* ScCp3 adsorbed on Sc/Si-terminated ScSi(010) (axes c < a < b): r2SCAN+rVV10//rev-vdW-DF2 (remark: the same calculation in rev-vdW-DF2 missed its lab check on binding energies; an adsorbate's ring lies on the surface, and has nearly left its metal) ΔG of adsorption at 200 °C and a pressure of 10 Pa, harmonic adsorbate model -0.62 eV, ΔG of adsorption at 300 °C and a pressure of 10 Pa, harmonic adsorbate model -0.33 eV, ΔG of adsorption at 400 °C and a pressure of 10 Pa, harmonic adsorbate model -0.05 eV
* AlCl2I adsorbed on Al/Cu-terminated η2-CuAl(001) (axes b < c < a): RPBE//rev-vdW-DF2 (remark: the same calculation in rev-vdW-DF2 missed its lab check on binding energies) ΔG of adsorption at 200 °C and a pressure of 10 Pa, harmonic adsorbate model -0.03 eV, ΔG of adsorption at 300 °C and a pressure of 10 Pa, harmonic adsorbate model 0.24 eV, ΔG of adsorption at 400 °C and a pressure of 10 Pa, harmonic adsorbate model 0.51 eV
* Al(N(CH3)2)2Cl adsorbed on Al-terminated Ni2Al3(10-11): optB88-vdW//rev-vdW-DF2 (remark: the same calculation in rev-vdW-DF2 missed its lab check on binding energies) ΔG of adsorption at 200 °C and a pressure of 10 Pa, harmonic adsorbate model -1.88 eV, ΔG of adsorption at 300 °C and a pressure of 10 Pa, harmonic adsorbate model -1.56 eV, ΔG of adsorption at 400 °C and a pressure of 10 Pa, harmonic adsorbate model -1.24 eV
* HCHO/Ir(100): optB88-vdW//rev-vdW-DF2 (remark: the same calculation in rev-vdW-DF2 missed its lab check on binding energies) ΔG of adsorption at 200 °C and a pressure of 10 Pa, harmonic adsorbate model -0.11 eV, ΔG of adsorption at 300 °C and a pressure of 10 Pa, harmonic adsorbate model 0.16 eV, ΔG of adsorption at 400 °C and a pressure of 10 Pa, harmonic adsorbate model 0.43 eV